DFT results

formula & case & theory & remark & apparent activation energy relative to the gas-phase reactant [eV] \\
\hline
the reaction (CH3)2NNH2* → N(CH3)2* + NH2* on Rh(111) precovered with 2.5 Me-amd per nm² & 1.57 nm² cell, Me-amd: N,N'-dimethylacetamidinate & rev-vdW-DF2 & this method missed its lab check on clean surfaces' barriers; any barrier to entering the layer is left out & -0.64 \\
reaction HCOOH* → HCO* + OH* on Ru(10-15) precovered with 2.2 tmm per nm² & 1.35 nm² cell, tmm: trimethylenemethane & optB88-vdW//rev-vdW-DF2 & the same calculation in rev-vdW-DF2 missed its lab check on clean surfaces' barriers; the layer has a lower arrangement that the search missed; counts from the reactant's rearranged layer; the search may have missed a lower arrangement of the layer; any barrier to entering the layer is left out & -0.84 \\